Simulation summary

PBEsol predicts that a neutral Au vacancy in Sr2AuZn3 (Fmmm) (36-atom cell) has a density of states within about 0.4 eV of the Fermi level of 0.620 states/eV per atom. PBEsol predicts that a Zn dopant on a Fe site (Zn<sub>Fe</sub>) in magnesium iron phosphide (Mg<sub>2</sub>Fe<sub>3</sub>P) (R-3m, no. 166) (on 1 of 12 sublattice sites) (remark: not the ground state) has a density of states within about 0.4 eV of the Fermi level of 0.727 states/eV per atom, a spin polarisation near the Fermi level of -32.77 %, a net spin moment of the cell of 16.65 μB and a largest spin moment on one atom of 1.737 μB. AM05 predicts that the Mn-Fe-Ni compound MnFe<sub>2</sub>Ni<sub>3</sub> (P4/mmm, no. 123) has a density of states within about 0.4 eV of the Fermi level of 1.141 states/eV per atom, a spin polarisation near the Fermi level of -17.69 % and a largest spin moment on one atom of 2.542 μB. PBEsol predicts that a neutral Si vacancy (site 4 of 8) in Zr3Ti4NiSi8 (Pm) (32-atom cell) has a density of states within about 0.4 eV of the Fermi level of 0.602 states/eV per atom.